Li2FeP2Se6 (P312); PET-OMat-S (machine-learned potential); shear modulus (Hill average): 17.73 GPa; Young's modulus (Hill average): 45.09 GPa; elastic constant C11: 83.08 GPa; elastic constant C12: 33.77 GPa; elastic constant C13: 12.18 GPa; elastic constant C33: 40.57 GPa
In2AlAs2P (P3m1), at p = 3 GPa; DFT-PBEsol; hole mass (harmonic mean over directions): 0.133 m_e